First-principles data

compound  case  method  remark  NQCC C_Q for ¹⁷O [MHz]
low-density a-InGaZnO4 (ρ = 4.75 g/cm³)  O atom (bonded to 1 In, 2 Ga and 1 Zn; to 1 In, 1 Ga and 1 Zn without the defect; 3.24 Å from the defect) at an O vacancy holding two H (charge 0; as two H on metals; the missing O was bonded to 2 In and 1 Ga; nearest metals Ga at 1.9 Å, In at 2.3 Å, In at 2.3 Å, In at 3.5 Å and Zn at 4.0 Å)  HSE06 on r2SCAN geometries  such values missed their lab check; a learned potential made the glass  -3.66